a-Si2N2O terminated by NH2 (1.7 nm⁻²), OH (3.4 nm⁻²) and NH (3.4 nm⁻²), surface N atom (bonded to 3 H and Si; donating an H bond to Cl, donating an H bond to N; 0.5 Å below the adsorbate-free surface's top heavy atom) beside intact adsorbed BCl3, coverage 0.85 per nm² by HSE06 ΔSCF on r²SCAN+rVV10 geometries (remark: its lab check passed, but had no case like this; one small patch, and a learned potential made the glass; the surface is metastable, as it has a lower form; a bond of the surface opens) => BE(N 1s) relative to E_vac of the surface prior to adsorption (single-line experimental calibration) 406.36 eV, N 1s chemical shift referenced to the substrate's own N 1s line 4.10 eV
α-quartz SiO2(0001), geminal silanol density 9.7 nm⁻², loaded with 5.6 nm⁻² HF, one impact of a neutral 25 eV Ar atom, incident along the normal, aimed at a point 0.1 Å from the highest Si atom, on a line that passes 0.63 Å from O 3.1 Å above the top and 0.63 Å from H 2.6 Å above the top, slab at 0 K, depths below the host's highest atom, negative above it by r²SCAN molecular dynamics (remark: the total energy wasn't well conserved; one trajectory, not a mean) => lattice kinetic energy of the slab at time 1.2 fs 0.00 eV, lattice kinetic energy of the slab at time 7.1 fs 0.00 eV, lattice kinetic energy of the slab at time 13 fs 0.07 eV, lattice kinetic energy of the slab at time 20.4 fs 3.98 eV, lattice kinetic energy of the slab at time 30.3 fs 12.56 eV, lattice kinetic energy of the slab at time 41.2 fs 10.85 eV
regular Si-O bond adjacent to the Si4O5N2/Si(001) interface, 1.4 Å into the amorphous Si4O5N2 from interface 1, total charge 0, reaction: among the atoms of Si-O + H2, a step that breaks H-H and forms Si-H and O-H by DFT-HSE06 (remark: one path at one site in one model; a more direct path may be much lower; not checked against measurements) => energy of the transition state with respect to the neutral site plus free H2 2.75 eV
N_O with added H near the a-Al2O3/a-InGaZnO4 interface, 2.7 Å into the amorphous Al2O3 from interface 1 by TASK (remark: one site in one model; shallow levels aren't counted; the passivant doesn't stay bonded at the defect; includes a wider rearrangement of the stack; a more oxidized form may be more stable; its depth differs with its charge) => lowest-formation-energy charge state with the Fermi level at the valence band edge of amorphous InGaZnO4 6 e, equilibrium defect charge in the n-type limit, EF = EC of amorphous InGaZnO4 0.00 e
SiO2/GaN structure with polar interfaces, added Cl atom (bonded to 2 Ga at 2.34 to 2.46 Å with an angle of 76°; 1.0 Å into the amorphous SiO2 from the interface at the Ga face (0001) of GaN) at a Ga dangling bond (backed by three N) with added Cl (charge 0; 0.1 Å into the amorphous SiO2 from the interface at the Ga face (0001) of GaN) in a stack by HSE06 ΔSCF (remark: atoms' shifts narrowly missed their lab check; one small model of the interface) => Cl 2p3/2 BE referenced to the GaN VBM (calibrated to a single experimental peak) 196.64 eV
ZrSi2 in Cmcm, unsupported (110) film with a thickness of 1.19 nm, made, 20 atomic layers, both faces Si-terminated and cut 0.37 Å above the next Si layer by DFT-r2SCAN (remark: this method missed its lab check on elements' work functions) => work function 5.01 eV
reaction Ir(CH2CHCHCH2)(Cp)* + O* → Ir(cyclo[CCHCHCHCH])(CH2CHCHCH2)* + OH* on Ir(100) by harmonic transition-state theory on RPBE//rev-vdW-DF2 (remark: an adsorbate's ring lies on the surface, and has nearly left its metal) => log10 of the reverse rate coefficient in s⁻¹ per surface site at 300 °C, for unit coverages of the reacting species -18.5
clean β-Ga2O3(010) surface, C atom (in C4H12N2Si; bonded to 3 H and N; C-N 1.50 Å) of reacted SiH(NMe2)3 (split into C4H12N2Si (on Ga and O), H (on Ga) and C2H6N (on Ga)), coverage 0.73 per nm² by r²SCAN ΔSCF on r²SCAN+rVV10 geometries (remark: its lab check passed, but had no case like this; the surface is metastable, as it has a lower form; other products may be lower) => BE(C 1s) relative to E_vac of the surface prior to adsorption (single-line experimental calibration) 291.83 eV
sapphire (Al2O3), magnesium-zinc pair (Mg_Al–Zn_Al), charge 0, spin 1, about C1 symmetry, nucleus: O with 2 Al at 1.84 to 1.93 Å, 1 Mg at 1.99 Å and 1 Zn at 2.24 Å, with the most spin by DFT-HSE06 => ¹⁷O HFC principal value Aii (lowest in magnitude) 33.9 MHz, oxygen-17 hyperfine interaction tensor eigenvalue with the middle absolute value 34.2 MHz, largest-magnitude principal value of the ¹⁷O hyperfine tensor -125 MHz, A_iso^core(¹⁷O) 44.2 MHz
amorphous In-Ga-O with In:Ga = 1:1, O atom (bonded to 1 In and 2 Ga; 3.03 Å from the defect) at an O vacancy holding two H (charge 0; as two H on metals; the missing O was bonded to 3 Ga; nearest metals Ga at 1.6 Å, Ga at 2.1 Å, Ga at 2.4 Å, In at 3.3 Å and Ga at 3.4 Å) by HSE06 on r²SCAN geometries (remark: such values missed their lab check; a learned potential made the glass; includes a lasting rearrangement of the glass) => ¹⁷O quadrupolar coupling constant C_Q 5.19 MHz
SiMe3Cl adsorbed on bare Si(111), with adatoms and rest atoms (2×2), coverage 0.65 per nm², intact by RPBE-D3//r²SCAN+rVV10 (remark: the same calculation in r2SCAN+rVV10 missed its lab check; at best metastable, as a reacted form is lower in r2SCAN+rVV10) => adsorption energy (negative if bound) -0.40 eV
rutile GeO2 in P42/mnm, Tc on Ge's site, charge 0, spin 3/2, about D2h symmetry, nucleus: Ge with 6 O at 1.86 to 1.92 Å, 2.92 Å from the atom with the most spin, mean of 2 alike by DD-PBE0 on HSE06 geometries => e²qQ/h of ⁷³Ge -21.1 MHz, net spin within the atom's Voronoi cell 0.010 electrons
hydroxylated bixbyite Y2O3(111), with 3.1 bridging OH per nm², C atom (in CHO2; bonded to H and 2 O) of reacted HCOOH (split into CHO2 (on Y) and H (on O)), coverage 0.52 per nm² by r²SCAN ΔSCF on r²SCAN+rVV10 geometries (remark: not checked against measurements; other products may be lower; less sure, as electrons probably drifted into a level that the hole pulls down) => EB(C 1s) − EB(C 1s of gaseous HCOOH, site bonded to H and 2 O) -3.09 eV, final-state (screening) contribution to the C 1s binding-energy shift relative to C bonded to H and 2 O in gaseous HCOOH -2.18 eV
4H-SiC in P63mc, Ti on Si's site next to interstitial C, 4H polytype, charge 0, on the Si site with 4 C at 1.88 to 1.89 Å and the C site with 4 Si at 1.89 Å, atom: C with 3 Si at 1.83 Å and 1 Ti at 2.06 Å, 2.1 Å from the defect by DFT-r2SCAN => C Bader charge q (ground state) -2.59 e, C Bader charge variation ΔQ with respect to the perfect lattice 0.14 e
silylation channel of the gas-phase Al(CH3)2Cl + Si2Cl6 reaction leading to Al(SiCl3)(CH3)Cl + SiCl3CH3 by transition-state theory with Eckart tunneling on ωB97M-V//ωB97X-D3(BJ) (remark: not checked against measurements) => log₁₀ reaction probability per collision (100 °C, high-pressure limit) -21.8, log₁₀ reaction probability per collision (200 °C, high-pressure limit) -18.6, log₁₀ reaction probability per collision (300 °C, high-pressure limit) -16.5, log₁₀ reaction probability per collision (400 °C, high-pressure limit) -15.0
Si2Cl6* → 2 SiCl3* on Ni-precovered, Si-terminated NiSi2(111) (15.6 Ni nm⁻²), 1.15 nm² cell by r²SCAN+rVV10//rev-vdW-DF2 (remark: not checked against measurements) => surface reaction energy ΔE, each adsorbate in its own cell -2.55 eV
bixbyite In2O3, tin-vacancy pair (Sn_In–V_In), on the In site with 6 O neighbours at a mean 2.18 Å and the In site with 6 O neighbours at a mean 2.19 Å, net spin 1 μB at charge +1 and 0 μB at charge 0 by DD-r²SCAN (remark: one charge is never the lowest (negative U); the host also self-traps holes; such values missed their lab check) => emission linewidth at 0 K for hole capture by the 0 charge state 0.52 eV
RuAl in Pm-3m, random substitution of aluminum by ruthenium, 2.8 per 100 lattice sites, or 6% of the Al sites, begun with parallel moments, atoms at rest, averaged over directions, two spin channels in parallel by PBEsol + Kubo-Greenwood (remark: spin mixing could raise it) => residual (zero-temperature) resistivity 19.8 μΩ-cm, residual resistivity per unit defect concentration 7.0 μΩ cm per % of sites
bare β-Si3N4(0001), surface N atom (bonded to 3 Si; 0.4 Å below the adsorbate-free surface's top heavy atom; N-Si 1.72 to 1.87 Å) beside reacted MoF6 (split into F3Mo (on N) and 3 × F (on Si)), coverage 0.67 per nm² by HSE06 ΔSCF on r²SCAN+rVV10 geometries (remark: its lab check passed, but had no case like this; the surface is metastable, as it has a lower form; other products may be lower) => BE(N 1s) relative to E_vac of the surface prior to adsorption (single-line experimental calibration) 402.61 eV, N 1s chemical shift referenced to the substrate's own N 1s line -0.05 eV
an O vacancy with 2 Al in place of 2 Hf beside it near the interface of amorphous HfO2 on amorphous In2O3, 2.0 Å into the amorphous HfO2 from interface 1 by DFT-r2SCAN (remark: one site in one model; a lower state of another sort isn't counted; a lower structure may be missing; the defect moves or rebonds away from this site; not checked against measurements) => passivation reaction energy (negative if exothermic) exchanging atoms with fcc Al and hcp Hf (Fermi level at mid-gap of amorphous In2O3) 6.72 eV
amorphous indium gallium zinc oxide with an atomic ratio of In:Ga:Zn = 2:1:1, O atom (neighbours Ga at 1.91 Å (which has 4 O), Zn at 1.96 Å (4 O), In at 2.24 Å (6 O), In at 2.33 Å (6 O); 2.3 Å from the defect) at an O vacancy (charge +2; the missing O was bonded to 1 In and 2 Ga; nearest metals In at 2.0 Å, Ga at 2.6 Å, Ga at 2.7 Å, Zn at 3.1 Å and Zn at 3.3 Å) by r²SCAN with half a core hole (remark: such values missed their lab check; a learned potential made the glass) => O K-edge absorption onset shift relative to the same atom without the defect -0.97 eV, defect-induced shift of the same atom's O K-edge absorption centroid -0.32 eV
amorphous Ga-Zn-O with Ga:Zn = 2:1, O atom (neighbours Ga at 1.89 Å (which has 4 O), Ga at 1.96 Å (5 O), Ga at 2.17 Å (5 O), Ga at 2.18 Å (5 O)), defect-free, quenched sample 2, 1 eV broadening, energy scale calibrated to ZnO's measured peak by LAK with a full core hole on r²SCAN geometries (remark: such values missed their lab check; a learned potential made the glass) => O K-edge absorption onset at a cross section of 0.25 Mb 532.71 eV, O K-edge absorption centroid position in the 528–548 eV window 538.64 eV, E_peak (O K-edge XAS, peak 1 of 3) 534.9 eV, photon energy of O K-edge absorption peak 2 of 3 541.3 eV, O K-edge photoabsorption peak location (no. 3 of 3) 546.3 eV
glassy GeSe2, one CH4 molecule, at one cell's bottleneck, centred 2.25 Å from the nearest atom of the undisturbed glass, closest contact H to Se 2.77 Å by r²SCAN+rVV10 (remark: not checked against measurements; a learned potential made the glass) => gas permeation barrier, taken as the maximum insertion energy along the easiest path through the glass with respect to the free gas 0.71 eV, bottleneck energy of the easiest diffusion path through the glass, relative to the most stable site 1.01 eV, ZPE-corrected minus uncorrected permeation barrier 0.06 eV
PH3 adsorbed on GaAs(110) with one OH on each top Ga and one H on each top As, coverage 0.74 per nm², intact by r²SCAN+rVV10 (remark: the surface is metastable, as it has a lower form) => Bader net charge on the adsorbed molecule or its fragments 0.03 e, vacuum-level change caused by the adsorbate -0.14 eV